Simulation summary

Compound, Space group, Case, Method, Remark, Result
tetragonal Ti2VCN2(001) surface, I4/mmm, 12.7 Å film, HSE06, -, density of states N(E) averaged over approximately EF ± 0.2 eV 0.347 states/eV per atom
tetragonal YC2, I4/mmm, "(001) surface, 12.3 Å film", PBEsol, -, density of states N(E) averaged over approximately EF ± 0.2 eV 0.283 states/eV per atom
Sc2IrAg, Fm-3m, "(110) surface, 6.9 Å film", HSE06, -, density of states N(E) averaged over approximately EF ± 0.2 eV 0.668 states/eV per atom
hexagonal Mg2Ni3In(10-10) surface, P63/mmc, 8.8 Å film, PBEsol, -, density of states N(E) averaged over approximately EF ± 0.2 eV 0.636 states/eV per atom
orthorhombic CaLa5Au6(001) surface, Immm, 15.7 Å film, HSE06, doubtful, density of states N(E) averaged over approximately EF ± 0.2 eV 0.599 states/eV per atom
monoclinic Y6CSe3S2(010) surface, C2/m, 5.8 Å film, BEEF-vdW, -, density of states N(E) averaged over approximately EF ± 0.2 eV 0.774 states/eV per atom
tetragonal Sc2RuSn(110) surface, P4/mmm, 9.1 Å film, r2SCAN, doubtful, density of states N(E) averaged over approximately EF ± 0.2 eV 0.758 states/eV per atom
LaMnSi, P4/nmm, "(100) surface, 8.0 Å film", PBEsol, -, density of states N(E) averaged over approximately EF ± 0.2 eV 0.969 states/eV per atom; near-EF spin polarization 4.54 %; maximum local spin moment 1.289 μB
Sc3Ir2Ga4, -, "(001) thin film, about 14 Å thick (on the ordered crystal's own axes)", rev-vdW-DF2, -, density of states N(E) averaged over approximately EF ± 0.2 eV 0.582 states/eV per atom
ScAsTe, -, "(010) thin film, about 8 Å thick (on the ordered crystal's own axes), with Bi for the outermost As", r2SCAN, -, density of states N(E) averaged over approximately EF ± 0.2 eV 0.764 states/eV per atom
rhombohedral MnFe3Ni(11-20) surface, R3m, 4.8 Å film, HSE12s, -, density of states N(E) averaged over approximately EF ± 0.2 eV 0.203 states/eV per atom; near-EF spin polarization 9.71 %; maximum local spin moment 4.185 μB
tetragonal MoRu2Si, P4/mmm, -, r2SCAN, -, density of states N(E) averaged over approximately EF ± 0.2 eV 0.530 states/eV per atom; Fermi velocity averaged over the Fermi surface 5.647 10⁵ m/s
cubic NiCuAl2(110) surface, Fm-3m, 8.2 Å film, r²SCAN+rVV10, -, density of states N(E) averaged over approximately EF ± 0.2 eV 0.429 states/eV per atom
rhombohedral Ti2Pt3Zn2, R-3m, -, optB88-vdW, -, density of states N(E) averaged over approximately EF ± 0.2 eV 0.561 states/eV per atom
HfZrSi2, P4/mmm, -, PBEsol, -, density of states N(E) averaged over approximately EF ± 0.2 eV 0.239 states/eV per atom; Fermi velocity averaged over the Fermi surface 3.850 10⁵ m/s
tetragonal ZrNi2Si2(100) surface, I4/mmm, 5.6 Å film, HSE06, -, density of states N(E) averaged over approximately EF ± 0.2 eV 0.512 states/eV per atom
SrRu2SiP, I4mm, -, PBEsol, -, density of states N(E) averaged over approximately EF ± 0.2 eV 0.449 states/eV per atom; modulus of rigidity (Hill average) 75.98 GPa; aggregate Young's modulus Y (VRH) 180.0 GPa; C11 248.7 GPa; C12 98.22 GPa; C13 47.41 GPa
hexagonal Ta2N, P-31m, -, N12, -, density of states N(E) averaged over approximately EF ± 0.2 eV 0.342 states/eV per atom
monoclinic CeCoC2(010) surface, Cc, 7.8 Å film, r2SCAN, -, density of states N(E) averaged over approximately EF ± 0.2 eV 1.173 states/eV per atom
hexagonal Ti4AlSnC2(11-20) surface, P-6m2, 6.2 Å film, HSE12s, -, density of states N(E) averaged over approximately EF ± 0.2 eV 0.553 states/eV per atom
tetragonal CaAl4(100) surface, I4/mmm, 6.4 Å film, r2SCAN, -, density of states N(E) averaged over approximately EF ± 0.2 eV 0.477 states/eV per atom
2H-NbTe2, P63/mmc, "sheet, 1 layer", rVV10, -, density of states N(E) averaged over approximately EF ± 0.2 eV 1.089 states/eV per atom
CaAu3Zn3, -, "(0001) thin film, about 10 Å thick (on the ordered crystal's own axes), with Sr for the outermost Ca", PBEsol, -, density of states N(E) averaged over approximately EF ± 0.2 eV 0.358 states/eV per atom
hexagonal Sr2PdCuAs2(11-20) surface, P-6m2, 6.3 Å film, HSE06, -, density of states N(E) averaged over approximately EF ± 0.2 eV 0.302 states/eV per atom
tetragonal ScZr2Ni2, P4/mbm, -, vdW-DF3-opt2, -, density of states N(E) averaged over approximately EF ± 0.2 eV 1.002 states/eV per atom
tetragonal FePd2Au(110) surface, P4/mmm, 5.9 Å film, PBEsol, -, density of states N(E) averaged over approximately EF ± 0.2 eV 0.735 states/eV per atom; near-EF spin polarization -61.53 %; maximum local spin moment 3.252 μB
Ba2RhPdGa, P4/nmm, "(100) surface, 8.9 Å film", PBEsol, -, density of states N(E) averaged over approximately EF ± 0.2 eV 0.579 states/eV per atom
tetragonal Rh4Ni, I4/m, -, r2SCAN, -, density of states N(E) averaged over approximately EF ± 0.2 eV 1.454 states/eV per atom
tetragonal La2Zn2In(100) surface, P4/mbm, 14.4 Å film, r²SCAN+SOC, -, density of states N(E) averaged over approximately EF ± 0.2 eV 0.817 states/eV per atom
CoCuSn2, P-6m2, "(11-20) surface, 4.0 Å film", HSE06, -, density of states N(E) averaged over approximately EF ± 0.2 eV 0.308 states/eV per atom
BaCuSe2, -, "(001) film, about 9 Å thick (on the ordered crystal's own axes), with Te for the outermost Se", rev-vdW-DF2, -, density of states N(E) averaged over approximately EF ± 0.2 eV 0.358 states/eV per atom
cubic ScHfRhCo(110) surface, F-43m, 4.5 Å film, HISS, -, density of states N(E) averaged over approximately EF ± 0.2 eV 0.506 states/eV per atom; near-EF spin polarization -20.02 %; maximum local spin moment 1.757 μB